Computed values

At the HSE level, As on Ga's site next to O on As's site in zinc-blende GaAs (F-43m) (charge 0, spin 1/2, about C3v symmetry, nucleus: As with 4 Ga at 2.45 to 2.48 Å, 8.31 Å from the atom with the most spin, mean of 6 alike) (remark: this charge is never the stable one; the cell is far too small for this state; the isotropic part lacks core polarization; in a test radical the isotropic part was over 25% off the all-electron value) shows a ⁷⁵As A-tensor principal value closest to zero of 58.0 MHz, a ⁷⁵As hyperfine principal component A2 (ordered by magnitude) of 59.4 MHz and an arsenic-75 hyperfine tensor eigenvalue with the largest absolute value of 66.1 MHz.